Computed values

With r²SCAN+rVV10, we obtain for m-HfO2 in P21/c with Se replacing anions on 1.56% of anion sites (stress-free, Hf32O63Se cell) (remark: not checked against measurements) a shortest axis of the pseudocubic unit cell of 5.103 angstrom, a median of the three pseudocubic lattice parameters of 5.223 angstrom and a max(a_pc, b_pc, c_pc) of 5.233 angstrom.
Calculations on the antipolar Pbca phase of HfO2 with Y and V substituted on 9.38% and 9.38% of the cation sites, respectively (stress-free, one quasi-random Hf26Y3V3O64 cell) with DFT-LDA (remark: not checked against measurements) yield a shortest axis of the pseudocubic unit cell of 4.940 angstrom, a median of the three pseudocubic lattice parameters of 5.000 angstrom and a max(a_pc, b_pc, c_pc) of 5.166 angstrom.
With r2SCAN meta-GGA, we obtain for tetragonal P42/nmc ZrO2 co-doped with La on 3.12% of cation sites and H on 1.56% of anion sites (stress-free, one quasi-random Zr31LaO63H cell) (remark: not checked against measurements) a shortest axis of the pseudocubic unit cell of 5.111 angstrom, a median of the three pseudocubic lattice parameters of 5.111 angstrom and a max(a_pc, b_pc, c_pc) of 5.246 angstrom.
With DFT-LDA, we obtain for antipolar orthorhombic (Pbca) HfO2 with Y on 12.5% of the cation sites, Ti on 6.25% of the cation sites and compensating vacancies on 3.12% of the O sites (stress-free, one quasi-random Hf26Y4Ti2O62 cell) (remark: not checked against measurements) a shortest axis of the pseudocubic unit cell of 4.985 angstrom, a median of the three pseudocubic lattice parameters of 5.047 angstrom and a max(a_pc, b_pc, c_pc) of 5.182 angstrom.
Calculations on t-ZrO2:Sc (P42/nmc) with 12.5% Sc on the cation sublattice and 3.12% charge-compensating V_O on the O sublattice (clamped to the polar phase's (111) plane at 0% biaxial strain, in its own lowest orientation, one quasi-random Zr28Sc4O62 cell) with r2SCAN meta-GGA (remark: not checked against measurements) yield a shortest axis of the pseudocubic unit cell of 5.089 angstrom, a median of the three pseudocubic lattice parameters of 5.090 angstrom and a max(a_pc, b_pc, c_pc) of 5.187 angstrom.
With r2SCAN meta-GGA, we obtain for t-Hf0.5Zr0.5O2:Er (P42/nmc) with 6.25% Er on the cation sublattice and 1.56% charge-compensating V_O on the O sublattice (clamped to the polar phase's (001) plane at +2% biaxial strain, in its own lowest orientation, one quasi-random Hf15Zr15Er2O63 cell) (remark: not checked against measurements; the tetragonal cell is distorted, and is tetragonal only on average) a shortest axis of the pseudocubic unit cell of 5.167 angstrom, a median of the three pseudocubic lattice parameters of 5.169 angstrom and a max(a_pc, b_pc, c_pc) of 5.382 angstrom.
Calculations on t-HfO2:Ba (P42/nmc) with 6.25% Ba on the cation sublattice and 3.12% charge-compensating V_O on the O sublattice (clamped to the polar phase's (001) plane at -2% biaxial strain, in its own lowest orientation, one quasi-random Hf30Ba2O62 cell) with DFT-LDA (remark: not checked against measurements; the tetragonal cell is distorted, and is tetragonal only on average) yield a shortest axis of the pseudocubic unit cell of 4.873 angstrom, a median of the three pseudocubic lattice parameters of 5.121 angstrom and a max(a_pc, b_pc, c_pc) of 5.184 angstrom.
Calculations on t-ZrO2:Tb (P42/nmc) with 18.8% Tb on the cation sublattice and 4.69% charge-compensating V_O on the O sublattice (stress-free, one quasi-random Zr26Tb6O61 cell) with GGA-PBEsol (remark: not checked against measurements; nearer to cubic than to tetragonal) yield a shortest axis of the pseudocubic unit cell of 5.133 angstrom, a median of the three pseudocubic lattice parameters of 5.140 angstrom and a max(a_pc, b_pc, c_pc) of 5.140 angstrom.
Calculations on the antipolar Pbca phase of ZrO2 with Nd substituted on 6.25% of the cation sites and 1.56% of the O sites vacant for charge compensation (clamped to the polar phase's (001) plane at -2% biaxial strain, in its own lowest orientation, one quasi-random Zr30Nd2O63 cell) with r2SCAN meta-GGA (remark: not checked against measurements) yield a shortest axis of the pseudocubic unit cell of 4.994 angstrom, a median of the three pseudocubic lattice parameters of 5.205 angstrom and a max(a_pc, b_pc, c_pc) of 5.303 angstrom.
With DFT-LDA, we obtain for polar Pca2₁ orthorhombic Hf0.5Zr0.5O2 (clamped to the polar phase's (011) plane at +2% biaxial strain, in its own lowest orientation, one quasi-random Hf16Zr16O64 cell) (remark: not checked against measurements) a shortest axis of the pseudocubic unit cell of 5.000 angstrom, a median of the three pseudocubic lattice parameters of 5.030 angstrom and a max(a_pc, b_pc, c_pc) of 5.302 angstrom.
Calculations on La,Ti-codoped m-Hf0.5Zr0.5O2 (P21/c), 12.5% La and 6.25% Ti per cation site, compensating V_O on 3.12% of O sites (stress-free, one quasi-random Hf13Zr13La4Ti2O62 cell) with HSE06 hybrid DFT (remark: not checked against measurements) yield a shortest axis of the pseudocubic unit cell of 5.184 angstrom, a median of the three pseudocubic lattice parameters of 5.207 angstrom and a max(a_pc, b_pc, c_pc) of 5.360 angstrom.
With r2SCAN meta-GGA, we obtain for O-deficient, Tm-doped monoclinic ZrO2 (P21/c), 6.25% of cation sites holding Tm and 1.56% of O sites empty for charge neutrality (stress-free, one quasi-random Zr30Tm2O63 cell) (remark: not checked against measurements) a shortest axis of the pseudocubic unit cell of 5.171 angstrom, a median of the three pseudocubic lattice parameters of 5.237 angstrom and a max(a_pc, b_pc, c_pc) of 5.340 angstrom.
Calculations on HfO2:Al,H (Pbcn, Al cation fraction 6.25%, H anion fraction 3.12%) (stress-free, one quasi-random Hf30Al2O62H2 cell) with GGA-PBEsol (remark: not checked against measurements) yield a shortest axis of the pseudocubic unit cell of 4.897 angstrom, a median of the three pseudocubic lattice parameters of 5.165 angstrom and a max(a_pc, b_pc, c_pc) of 5.681 angstrom.
Calculations on antipolar orthorhombic (Pbca) ZrO2 with Sr on 6.25% of the cation sites and compensating vacancies on 3.12% of the O sites (clamped to the polar phase's (001) plane at 0% biaxial strain, in its own lowest orientation, one quasi-random Zr30Sr2O62 cell) with r2SCAN meta-GGA (remark: not checked against measurements) yield a shortest axis of the pseudocubic unit cell of 5.079 angstrom, a median of the three pseudocubic lattice parameters of 5.162 angstrom and a max(a_pc, b_pc, c_pc) of 5.310 angstrom.
With r²SCAN+rVV10, we obtain for O-deficient, Ga-doped monoclinic ZrO2 (P21/c), 12.5% of cation sites holding Ga and 3.12% of O sites empty for charge neutrality (clamped to the polar phase's (111) plane at 0% biaxial strain, in its own lowest orientation, one quasi-random Zr28Ga4O62 cell) (remark: not checked against measurements; the monoclinic phase is strongly distorted) a shortest axis of the pseudocubic unit cell of 5.079 angstrom, a median of the three pseudocubic lattice parameters of 5.163 angstrom and a max(a_pc, b_pc, c_pc) of 5.405 angstrom.
Calculations on La/Ce co-doped Hf0.5Zr0.5O2 (6.25/3.12 cat.%, antipolar o-phase, Pbca) with 1.56% of its O sites vacant for charge balance (stress-free, one quasi-random Zr15Hf14La2CeO63 cell) with DFT-LDA (remark: not checked against measurements) yield a shortest axis of the pseudocubic unit cell of 5.012 angstrom, a median of the three pseudocubic lattice parameters of 5.085 angstrom and a max(a_pc, b_pc, c_pc) of 5.224 angstrom.
Calculations on the antipolar Pbca phase of HfO2 with La and Nb substituted on 6.25% and 6.25% of the cation sites, respectively (clamped to the polar phase's (001) plane at -2% biaxial strain, in its own lowest orientation, one quasi-random Hf28La2Nb2O64 cell) with r2SCAN meta-GGA (remark: not checked against measurements) yield a shortest axis of the pseudocubic unit cell of 4.969 angstrom, a median of the three pseudocubic lattice parameters of 5.171 angstrom and a max(a_pc, b_pc, c_pc) of 5.258 angstrom.
Calculations on non-polar orthorhombic (Pbcn) HfO2 with Si on 3.12% of the cation sites and Ti on 3.12% of the cation sites (stress-free, one quasi-random Hf30SiTiO64 cell) with r²SCAN+rVV10 (remark: not checked against measurements) yield a shortest axis of the pseudocubic unit cell of 4.873 angstrom, a median of the three pseudocubic lattice parameters of 5.163 angstrom and a max(a_pc, b_pc, c_pc) of 5.671 angstrom.
With DFT-LDA, we obtain for polar orthorhombic (Pca21) HfO2 with La on 12.5% of the cation sites and compensating vacancies on 3.12% of the O sites (clamped to the polar phase's (001) plane at +2% biaxial strain, in its own lowest orientation, one quasi-random Hf28La4O62 cell) (remark: not checked against measurements) a shortest axis of the pseudocubic unit cell of 4.994 angstrom, a median of the three pseudocubic lattice parameters of 5.150 angstrom and a max(a_pc, b_pc, c_pc) of 5.315 angstrom.
Calculations on t-ZrO2:Pr (P42/nmc) with 18.8% Pr on the cation sublattice and 4.69% charge-compensating V_O on the O sublattice (stress-free, one quasi-random Zr26Pr6O61 cell) with GGA-PBEsol (remark: not checked against measurements; the tetragonal cell is distorted, and is tetragonal only on average; nearer to cubic than to tetragonal) yield a shortest axis of the pseudocubic unit cell of 5.170 angstrom, a median of the three pseudocubic lattice parameters of 5.178 angstrom and a max(a_pc, b_pc, c_pc) of 5.190 angstrom.
Calculations on antipolar Pbca Hf0.5Zr0.5O2 co-doped with 3.12% Y on the cation sublattice and 1.56% F on the anion sublattice (stress-free, one quasi-random Zr16Hf15YO63F cell) with r2SCAN meta-GGA (remark: not checked against measurements) yield a shortest axis of the pseudocubic unit cell of 5.036 angstrom, a median of the three pseudocubic lattice parameters of 5.094 angstrom and a max(a_pc, b_pc, c_pc) of 5.257 angstrom.
Calculations on tetragonal (P42/nmc) ZrO2 with Mg on 6.25% of the cation sites and Ta on 12.5% of the cation sites (stress-free, one quasi-random Zr26Ta4Mg2O64 cell) with HSE06 hybrid DFT (remark: not checked against measurements; the tetragonal cell is distorted, and is tetragonal only on average) yield a shortest axis of the pseudocubic unit cell of 5.050 angstrom, a median of the three pseudocubic lattice parameters of 5.066 angstrom and a max(a_pc, b_pc, c_pc) of 5.213 angstrom.
Calculations on the antipolar Pbca phase of HfO2 with La substituted on 6.25% of the cation sites and 1.56% of the O sites vacant for charge compensation (clamped to the polar phase's (001) plane at +2% biaxial strain, in its own lowest orientation, one quasi-random Hf30La2O63 cell) with r2SCAN meta-GGA (remark: not checked against measurements) yield a shortest axis of the pseudocubic unit cell of 4.968 angstrom, a median of the three pseudocubic lattice parameters of 5.158 angstrom and a max(a_pc, b_pc, c_pc) of 5.387 angstrom.
Calculations on the antipolar Pbca phase of Hf0.5Zr0.5O2 with Cr substituted on 18.8% of the cation sites and 4.69% of the O sites vacant for charge compensation (stress-free, one quasi-random Hf13Zr13Cr6O61 cell) with DFT-LDA (remark: not checked against measurements) yield a shortest axis of the pseudocubic unit cell of 4.932 angstrom, a median of the three pseudocubic lattice parameters of 4.989 angstrom and a max(a_pc, b_pc, c_pc) of 5.125 angstrom.